First-principles data

formula, space group, system, functional, "near-Fermi-level density of states (DOS, window half-width ≈ 0.4 eV) [states/eV per atom]"
MgPt5As, No. 123, "Si_As, 1 out of 4", vdW-DF, 0.484